Calculated properties

According to Boltzmann equation in r2SCAN+U, with K's mass set to 14.5, potassium cuprate(III) in Cmcm (temperature: 300, mass of: K, mass: 14.5) has a directionally averaged κ_L at 300 K from the r2SCAN+U phonon BTE with one element's mass altered of 7.49 W/(m·K), a largest principal value of the r2SCAN+U BTE lattice thermal conductivity tensor at 300 K after mass substitution on one element of 16.20 W/(m·K), a smallest principal value of the lattice thermal conductivity tensor at 300 K from the Boltzmann transport equation with r²SCAN+U and a modified mass for one element of 2.47 W/(m·K), a max/min anisotropy of κ_lat at 300 K from the r2SCAN+U phonon BTE with mass substitution on one element of 6.57, an average κ_L without isotope scattering at 300 K (r2SCAN+U BTE, one element's mass changed) of 7.55 W/(m·K) and an average frequency-normalised phonon broadening at 300 K from Boltzmann transport in r2SCAN+U with a modified mass for one element of 2.59 %.
According to Boltzmann equation in r2SCAN+U, with Na's mass set to 39.1, NaCuO2 in C2/m (temperature: 300, mass of: Na, mass: 39.1) has a directionally averaged κ_L at 300 K from the r2SCAN+U phonon BTE with one element's mass altered of 15.09 W/(m·K), a largest principal value of the r2SCAN+U BTE lattice thermal conductivity tensor at 300 K after mass substitution on one element of 31.51 W/(m·K), a smallest principal value of the lattice thermal conductivity tensor at 300 K from the Boltzmann transport equation with r²SCAN+U and a modified mass for one element of 4.97 W/(m·K), a max/min anisotropy of κ_lat at 300 K from the r2SCAN+U phonon BTE with mass substitution on one element of 6.34, an average κ_L without isotope scattering at 300 K (r2SCAN+U BTE, one element's mass changed) of 15.21 W/(m·K) and an average frequency-normalised phonon broadening at 300 K from Boltzmann transport in r2SCAN+U with a modified mass for one element of 1.92 %.
According to Boltzmann equation in r2SCAN+U, with O's mass set to 48, molybdenum(III) oxide in R-3c (temperature: 300, mass of: O, mass: 48.0) (remark: without scattering by spins) has a directionally averaged κ_L at 300 K from the r2SCAN+U phonon BTE with one element's mass altered of 23.32 W/(m·K), a largest principal value of the r2SCAN+U BTE lattice thermal conductivity tensor at 300 K after mass substitution on one element of 32.59 W/(m·K), a smallest principal value of the lattice thermal conductivity tensor at 300 K from the Boltzmann transport equation with r²SCAN+U and a modified mass for one element of 18.69 W/(m·K), a max/min anisotropy of κ_lat at 300 K from the r2SCAN+U phonon BTE with mass substitution on one element of 1.74, an average κ_L without isotope scattering at 300 K (r2SCAN+U BTE, one element's mass changed) of 24.12 W/(m·K) and an a-axis lattice thermal conductivity at 300 K (BTE, r2SCAN+U, atomic mass of one element modified) of 18.69 W/(m·K).
According to Boltzmann equation in r2SCAN+U, with O's mass set to 32, NiPdO2 in Pmmm (temperature: 300, mass of: O, mass: 32.0) (remark: without scattering by electrons) has a directionally averaged κ_L at 300 K from the r2SCAN+U phonon BTE with one element's mass altered of 66.76 W/(m·K), a largest principal value of the r2SCAN+U BTE lattice thermal conductivity tensor at 300 K after mass substitution on one element of 82.35 W/(m·K), a smallest principal value of the lattice thermal conductivity tensor at 300 K from the Boltzmann transport equation with r²SCAN+U and a modified mass for one element of 57.78 W/(m·K), a max/min anisotropy of κ_lat at 300 K from the r2SCAN+U phonon BTE with mass substitution on one element of 1.43, an average κ_L without isotope scattering at 300 K (r2SCAN+U BTE, one element's mass changed) of 71.36 W/(m·K) and an a-axis lattice thermal conductivity at 300 K (BTE, r2SCAN+U, atomic mass of one element modified) of 82.35 W/(m·K).
According to Boltzmann equation in r2SCAN+U, with Mo's mass set to 183.8, Cu3MoO6 in Pa-3 (temperature: 300, mass of: Mo, mass: 183.8) (remark: without scattering by spins) has a directionally averaged κ_L at 300 K from the r2SCAN+U phonon BTE with one element's mass altered of 1.46 W/(m·K), a largest principal value of the r2SCAN+U BTE lattice thermal conductivity tensor at 300 K after mass substitution on one element of 1.46 W/(m·K), a smallest principal value of the lattice thermal conductivity tensor at 300 K from the Boltzmann transport equation with r²SCAN+U and a modified mass for one element of 1.46 W/(m·K), a max/min anisotropy of κ_lat at 300 K from the r2SCAN+U phonon BTE with mass substitution on one element of 1.00, an average κ_L without isotope scattering at 300 K (r2SCAN+U BTE, one element's mass changed) of 1.47 W/(m·K) and an a-axis lattice thermal conductivity at 300 K (BTE, r2SCAN+U, atomic mass of one element modified) of 1.46 W/(m·K).
At the Boltzmann equation in r2SCAN+U, with Ba's mass set to 226 level, Ba2FeWO6 in I4/mmm (temperature: 300, mass of: Ba, mass: 226.0) (remark: without scattering by spins) shows a directionally averaged κ_L at 300 K from the r2SCAN+U phonon BTE with one element's mass altered of 4.21 W/(m·K), a largest principal value of the r2SCAN+U BTE lattice thermal conductivity tensor at 300 K after mass substitution on one element of 4.63 W/(m·K), a smallest principal value of the lattice thermal conductivity tensor at 300 K from the Boltzmann transport equation with r²SCAN+U and a modified mass for one element of 3.99 W/(m·K), a max/min anisotropy of κ_lat at 300 K from the r2SCAN+U phonon BTE with mass substitution on one element of 1.16, an average κ_L without isotope scattering at 300 K (r2SCAN+U BTE, one element's mass changed) of 4.22 W/(m·K) and an a-axis lattice thermal conductivity at 300 K (BTE, r2SCAN+U, atomic mass of one element modified) of 3.99 W/(m·K).
According to Boltzmann equation in r2SCAN+U, with Mg's mass set to 58.7, MgNiO2 in R-3m (temperature: 300, mass of: Mg, mass: 58.7) (remark: without scattering by spins) has a directionally averaged κ_L at 300 K from the r2SCAN+U phonon BTE with one element's mass altered of 25.52 W/(m·K), a largest principal value of the r2SCAN+U BTE lattice thermal conductivity tensor at 300 K after mass substitution on one element of 26.20 W/(m·K), a smallest principal value of the lattice thermal conductivity tensor at 300 K from the Boltzmann transport equation with r²SCAN+U and a modified mass for one element of 25.18 W/(m·K), a max/min anisotropy of κ_lat at 300 K from the r2SCAN+U phonon BTE with mass substitution on one element of 1.04, an average κ_L without isotope scattering at 300 K (r2SCAN+U BTE, one element's mass changed) of 26.61 W/(m·K) and an a-axis lattice thermal conductivity at 300 K (BTE, r2SCAN+U, atomic mass of one element modified) of 25.18 W/(m·K).
According to Boltzmann equation in r2SCAN+U, with Cu's mass set to 197, CuCo2AuO4 in P-6m2 (temperature: 300, mass of: Cu, mass: 197.0) has a directionally averaged κ_L at 300 K from the r2SCAN+U phonon BTE with one element's mass altered of 72.35 W/(m·K), a largest principal value of the r2SCAN+U BTE lattice thermal conductivity tensor at 300 K after mass substitution on one element of 86.04 W/(m·K), a smallest principal value of the lattice thermal conductivity tensor at 300 K from the Boltzmann transport equation with r²SCAN+U and a modified mass for one element of 44.95 W/(m·K), a max/min anisotropy of κ_lat at 300 K from the r2SCAN+U phonon BTE with mass substitution on one element of 1.91, an average κ_L without isotope scattering at 300 K (r2SCAN+U BTE, one element's mass changed) of 73.29 W/(m·K) and an average frequency-normalised phonon broadening at 300 K from Boltzmann transport in r2SCAN+U with a modified mass for one element of 1.60 %.
At the Boltzmann equation in r2SCAN+U, with Ca's mass set to 63.5 level, CaCu2O4 in I41/a (temperature: 300, grain: 50, mass of: Ca, mass: 63.5) shows a directionally averaged κ_L at 300 K from the r2SCAN+U phonon BTE with one element's mass altered of 16.47 W/(m·K), a largest principal value of the r2SCAN+U BTE lattice thermal conductivity tensor at 300 K after mass substitution on one element of 19.32 W/(m·K), a smallest principal value of the lattice thermal conductivity tensor at 300 K from the Boltzmann transport equation with r²SCAN+U and a modified mass for one element of 15.04 W/(m·K), a max/min anisotropy of κ_lat at 300 K from the r2SCAN+U phonon BTE with mass substitution on one element of 1.28, an average κ_L without isotope scattering at 300 K (r2SCAN+U BTE, one element's mass changed) of 16.67 W/(m·K) and an average frequency-normalised phonon broadening at 300 K from Boltzmann transport in r2SCAN+U with a modified mass for one element of 1.09 %.
At the Boltzmann equation in r2SCAN+U+rVV10, with Al's mass set to 184 level, AlMoF6 in R-3 (temperature: 300, mass of: Al, mass: 184.0) (remark: without scattering by spins) shows a directionally averaged κ_L at 300 K from the r2SCAN+U phonon BTE with one element's mass altered of 15.25 W/(m·K), a largest principal value of the r2SCAN+U BTE lattice thermal conductivity tensor at 300 K after mass substitution on one element of 18.60 W/(m·K), a smallest principal value of the lattice thermal conductivity tensor at 300 K from the Boltzmann transport equation with r²SCAN+U and a modified mass for one element of 13.57 W/(m·K), a max/min anisotropy of κ_lat at 300 K from the r2SCAN+U phonon BTE with mass substitution on one element of 1.37, an average κ_L without isotope scattering at 300 K (r2SCAN+U BTE, one element's mass changed) of 15.30 W/(m·K) and an a-axis lattice thermal conductivity at 300 K (BTE, r2SCAN+U, atomic mass of one element modified) of 13.57 W/(m·K).
At the Boltzmann equation in r2SCAN+U, with Li's mass set to 23 level, LiCuO2 in C2/m (temperature: 300, mass of: Li, mass: 23.0) shows a directionally averaged κ_L at 300 K from the r2SCAN+U phonon BTE with one element's mass altered of 11.00 W/(m·K), a largest principal value of the r2SCAN+U BTE lattice thermal conductivity tensor at 300 K after mass substitution on one element of 22.97 W/(m·K), a smallest principal value of the lattice thermal conductivity tensor at 300 K from the Boltzmann transport equation with r²SCAN+U and a modified mass for one element of 3.98 W/(m·K), a max/min anisotropy of κ_lat at 300 K from the r2SCAN+U phonon BTE with mass substitution on one element of 5.78, an average κ_L without isotope scattering at 300 K (r2SCAN+U BTE, one element's mass changed) of 11.26 W/(m·K) and an average frequency-normalised phonon broadening at 300 K from Boltzmann transport in r2SCAN+U with a modified mass for one element of 3.18 %.
At the Boltzmann equation in r2SCAN+U, with Sr's mass set to 24.3 level, SrV4O9 in P4/n (temperature: 300, mass of: Sr, mass: 24.3) (remark: without scattering by spins) shows a directionally averaged κ_L at 300 K from the r2SCAN+U phonon BTE with one element's mass altered of 8.53 W/(m·K), a largest principal value of the r2SCAN+U BTE lattice thermal conductivity tensor at 300 K after mass substitution on one element of 10.81 W/(m·K), a smallest principal value of the lattice thermal conductivity tensor at 300 K from the Boltzmann transport equation with r²SCAN+U and a modified mass for one element of 3.96 W/(m·K), a max/min anisotropy of κ_lat at 300 K from the r2SCAN+U phonon BTE with mass substitution on one element of 2.73, an average κ_L without isotope scattering at 300 K (r2SCAN+U BTE, one element's mass changed) of 8.56 W/(m·K) and an a-axis lattice thermal conductivity at 300 K (BTE, r2SCAN+U, atomic mass of one element modified) of 10.81 W/(m·K).
According to Boltzmann equation in r2SCAN+U, with O's mass set to 48, CuPdO2 in Pmna (temperature: 300, mass of: O, mass: 48.0) (remark: without scattering by spins) has a directionally averaged κ_L at 300 K from the r2SCAN+U phonon BTE with one element's mass altered of 37.74 W/(m·K), a largest principal value of the r2SCAN+U BTE lattice thermal conductivity tensor at 300 K after mass substitution on one element of 41.08 W/(m·K), a smallest principal value of the lattice thermal conductivity tensor at 300 K from the Boltzmann transport equation with r²SCAN+U and a modified mass for one element of 34.31 W/(m·K), a max/min anisotropy of κ_lat at 300 K from the r2SCAN+U phonon BTE with mass substitution on one element of 1.20, an average κ_L without isotope scattering at 300 K (r2SCAN+U BTE, one element's mass changed) of 38.74 W/(m·K) and an a-axis lattice thermal conductivity at 300 K (BTE, r2SCAN+U, atomic mass of one element modified) of 34.31 W/(m·K).
At the Boltzmann equation in r2SCAN+U, with Ag's mass set to 23 level, delafossite silver ferrite in R-3m (temperature: 300, mass of: Ag, mass: 23.0) (remark: without scattering by spins) shows a directionally averaged κ_L at 300 K from the r2SCAN+U phonon BTE with one element's mass altered of 23.09 W/(m·K), a largest principal value of the r2SCAN+U BTE lattice thermal conductivity tensor at 300 K after mass substitution on one element of 28.28 W/(m·K), a smallest principal value of the lattice thermal conductivity tensor at 300 K from the Boltzmann transport equation with r²SCAN+U and a modified mass for one element of 20.50 W/(m·K), a max/min anisotropy of κ_lat at 300 K from the r2SCAN+U phonon BTE with mass substitution on one element of 1.38, an average κ_L without isotope scattering at 300 K (r2SCAN+U BTE, one element's mass changed) of 23.21 W/(m·K) and an a-axis lattice thermal conductivity at 300 K (BTE, r2SCAN+U, atomic mass of one element modified) of 20.50 W/(m·K).
According to Boltzmann equation in r2SCAN+U, with O's mass set to 51, vanadium monoxide in Pmmn (temperature: 300, mass of: O, mass: 51.0) (remark: without scattering by spins) has a directionally averaged κ_L at 300 K from the r2SCAN+U phonon BTE with one element's mass altered of 67.12 W/(m·K), a largest principal value of the r2SCAN+U BTE lattice thermal conductivity tensor at 300 K after mass substitution on one element of 81.37 W/(m·K), a smallest principal value of the lattice thermal conductivity tensor at 300 K from the Boltzmann transport equation with r²SCAN+U and a modified mass for one element of 59.61 W/(m·K), a max/min anisotropy of κ_lat at 300 K from the r2SCAN+U phonon BTE with mass substitution on one element of 1.37, an average κ_L without isotope scattering at 300 K (r2SCAN+U BTE, one element's mass changed) of 67.67 W/(m·K) and an a-axis lattice thermal conductivity at 300 K (BTE, r2SCAN+U, atomic mass of one element modified) of 81.37 W/(m·K).
According to Boltzmann equation in r2SCAN+U, with Al's mass set to 58.9, 3R-copper aluminum oxide (temperature: 300, mass of: Al, mass: 58.9) has a directionally averaged κ_L at 300 K from the r2SCAN+U phonon BTE with one element's mass altered of 50.91 W/(m·K), a largest principal value of the r2SCAN+U BTE lattice thermal conductivity tensor at 300 K after mass substitution on one element of 68.75 W/(m·K), a smallest principal value of the lattice thermal conductivity tensor at 300 K from the Boltzmann transport equation with r²SCAN+U and a modified mass for one element of 41.99 W/(m·K), a max/min anisotropy of κ_lat at 300 K from the r2SCAN+U phonon BTE with mass substitution on one element of 1.64, an average κ_L without isotope scattering at 300 K (r2SCAN+U BTE, one element's mass changed) of 51.38 W/(m·K) and an average frequency-normalised phonon broadening at 300 K from Boltzmann transport in r2SCAN+U with a modified mass for one element of 1.91 %.
At the Boltzmann equation in r2SCAN+U, with Ba's mass set to 226 level, BaCr2VO6 in Cmc2_1 (temperature: 300, mass of: Ba, mass: 226.0) (remark: without scattering by spins) shows a directionally averaged κ_L at 300 K from the r2SCAN+U phonon BTE with one element's mass altered of 8.50 W/(m·K), a largest principal value of the r2SCAN+U BTE lattice thermal conductivity tensor at 300 K after mass substitution on one element of 12.20 W/(m·K), a smallest principal value of the lattice thermal conductivity tensor at 300 K from the Boltzmann transport equation with r²SCAN+U and a modified mass for one element of 2.93 W/(m·K), a max/min anisotropy of κ_lat at 300 K from the r2SCAN+U phonon BTE with mass substitution on one element of 4.17, an average κ_L without isotope scattering at 300 K (r2SCAN+U BTE, one element's mass changed) of 8.56 W/(m·K) and an a-axis lattice thermal conductivity at 300 K (BTE, r2SCAN+U, atomic mass of one element modified) of 12.20 W/(m·K).
According to Boltzmann equation in r2SCAN+U, with Ca's mass set to 137, tricalcium tungstate in R-3 (temperature: 300, mass of: Ca, mass: 137.0) has a directionally averaged κ_L at 300 K from the r2SCAN+U phonon BTE with one element's mass altered of 6.61 W/(m·K), a largest principal value of the r2SCAN+U BTE lattice thermal conductivity tensor at 300 K after mass substitution on one element of 6.96 W/(m·K), a smallest principal value of the lattice thermal conductivity tensor at 300 K from the Boltzmann transport equation with r²SCAN+U and a modified mass for one element of 5.89 W/(m·K), a max/min anisotropy of κ_lat at 300 K from the r2SCAN+U phonon BTE with mass substitution on one element of 1.18, an average κ_L without isotope scattering at 300 K (r2SCAN+U BTE, one element's mass changed) of 6.66 W/(m·K) and an average frequency-normalised phonon broadening at 300 K from Boltzmann transport in r2SCAN+U with a modified mass for one element of 2.28 %.
At the Boltzmann equation in r2SCAN+U, with Cu's mass set to 300 level, CuTaO3 in C2/m (temperature: 300, mass of: Cu, mass: 300.0) shows a directionally averaged κ_L at 300 K from the r2SCAN+U phonon BTE with one element's mass altered of 2.55 W/(m·K), a largest principal value of the r2SCAN+U BTE lattice thermal conductivity tensor at 300 K after mass substitution on one element of 4.17 W/(m·K), a smallest principal value of the lattice thermal conductivity tensor at 300 K from the Boltzmann transport equation with r²SCAN+U and a modified mass for one element of 1.65 W/(m·K), a max/min anisotropy of κ_lat at 300 K from the r2SCAN+U phonon BTE with mass substitution on one element of 2.53, an average κ_L without isotope scattering at 300 K (r2SCAN+U BTE, one element's mass changed) of 2.57 W/(m·K) and an average frequency-normalised phonon broadening at 300 K from Boltzmann transport in r2SCAN+U with a modified mass for one element of 3.93 %.
At the Boltzmann equation in r2SCAN+U, with K's mass set to 85.5 level, RbKNi4Co2O12 in C2/m (temperature: 300, mass of: K, mass: 85.5) shows a directionally averaged κ_L at 300 K from the r2SCAN+U phonon BTE with one element's mass altered of 43.24 W/(m·K), a largest principal value of the r2SCAN+U BTE lattice thermal conductivity tensor at 300 K after mass substitution on one element of 68.45 W/(m·K), a smallest principal value of the lattice thermal conductivity tensor at 300 K from the Boltzmann transport equation with r²SCAN+U and a modified mass for one element of 1.59 W/(m·K), a max/min anisotropy of κ_lat at 300 K from the r2SCAN+U phonon BTE with mass substitution on one element of 43.09, an average κ_L without isotope scattering at 300 K (r2SCAN+U BTE, one element's mass changed) of 47.20 W/(m·K) and an average frequency-normalised phonon broadening at 300 K from Boltzmann transport in r2SCAN+U with a modified mass for one element of 0.58 %.
According to Boltzmann equation in r2SCAN+U, with Mg's mass set to 65.4, Pb3Mg2GeV2O12 in I4_1/acd (temperature: 300, mass of: Mg, mass: 65.4) has a directionally averaged κ_L at 300 K from the r2SCAN+U phonon BTE with one element's mass altered of 0.92 W/(m·K), a largest principal value of the r2SCAN+U BTE lattice thermal conductivity tensor at 300 K after mass substitution on one element of 0.94 W/(m·K), a smallest principal value of the lattice thermal conductivity tensor at 300 K from the Boltzmann transport equation with r²SCAN+U and a modified mass for one element of 0.88 W/(m·K), a max/min anisotropy of κ_lat at 300 K from the r2SCAN+U phonon BTE with mass substitution on one element of 1.07, an average κ_L without isotope scattering at 300 K (r2SCAN+U BTE, one element's mass changed) of 0.92 W/(m·K) and an average frequency-normalised phonon broadening at 300 K from Boltzmann transport in r2SCAN+U with a modified mass for one element of 4.92 %.
According to Boltzmann equation in r2SCAN+U, with Bi's mass set to 175, Lu7BiMo4O24 in P2 (temperature: 300, mass of: Bi, mass: 175.0) has a directionally averaged κ_L at 300 K from the r2SCAN+U phonon BTE with one element's mass altered of 2.31 W/(m·K), a largest principal value of the r2SCAN+U BTE lattice thermal conductivity tensor at 300 K after mass substitution on one element of 2.67 W/(m·K), a smallest principal value of the lattice thermal conductivity tensor at 300 K from the Boltzmann transport equation with r²SCAN+U and a modified mass for one element of 2.05 W/(m·K), a max/min anisotropy of κ_lat at 300 K from the r2SCAN+U phonon BTE with mass substitution on one element of 1.31, an average κ_L without isotope scattering at 300 K (r2SCAN+U BTE, one element's mass changed) of 2.31 W/(m·K) and an average frequency-normalised phonon broadening at 300 K from Boltzmann transport in r2SCAN+U with a modified mass for one element of 3.06 %.
At the Boltzmann equation in r2SCAN+U, with Al's mass set to 52 level, AlCr(BO3)2 in R-3 (temperature: 300, grain: 20, mass of: Al, mass: 52.0) (remark: without scattering by spins) shows a directionally averaged κ_L at 300 K from the r2SCAN+U phonon BTE with one element's mass altered of 34.85 W/(m·K), a largest principal value of the r2SCAN+U BTE lattice thermal conductivity tensor at 300 K after mass substitution on one element of 36.36 W/(m·K), a smallest principal value of the lattice thermal conductivity tensor at 300 K from the Boltzmann transport equation with r²SCAN+U and a modified mass for one element of 31.83 W/(m·K), a max/min anisotropy of κ_lat at 300 K from the r2SCAN+U phonon BTE with mass substitution on one element of 1.14, an average κ_L without isotope scattering at 300 K (r2SCAN+U BTE, one element's mass changed) of 35.31 W/(m·K) and an a-axis lattice thermal conductivity at 300 K (BTE, r2SCAN+U, atomic mass of one element modified) of 36.36 W/(m·K).
At the Boltzmann equation in r2SCAN+U, with Ga's mass set to 114.8 level, Cu3In2GaO6 in P63/mcm (temperature: 300, grain: 50, mass of: Ga, mass: 114.8) shows a directionally averaged κ_L at 300 K from the r2SCAN+U phonon BTE with one element's mass altered of 16.01 W/(m·K), a largest principal value of the r2SCAN+U BTE lattice thermal conductivity tensor at 300 K after mass substitution on one element of 16.71 W/(m·K), a smallest principal value of the lattice thermal conductivity tensor at 300 K from the Boltzmann transport equation with r²SCAN+U and a modified mass for one element of 14.60 W/(m·K), a max/min anisotropy of κ_lat at 300 K from the r2SCAN+U phonon BTE with mass substitution on one element of 1.14, an average κ_L without isotope scattering at 300 K (r2SCAN+U BTE, one element's mass changed) of 16.23 W/(m·K) and an average frequency-normalised phonon broadening at 300 K from Boltzmann transport in r2SCAN+U with a modified mass for one element of 1.46 %.